Computed values

compound  space group  theory  remark  result
CdSn3O4  Pmm2  TASK  doubtful: the gap is so narrow that the bands may be inverted  conduction-band effective mass 0.39 m₀
ordered Sn₀.₂Ge₀.₁Si₀.₇  No. 160  SCAN+rVV10  doubtful: it includes the strain energy of another functional's geometry  enthalpy of formation 0.14 eV atom⁻¹
Cs2CaS2O8  R-3m  PBEsol  -  bulk modulus B0 27 GPa
Ga₂AlAsP₄  No. 38  HSE06  -  enthalpy of formation -0.23 eV atom⁻¹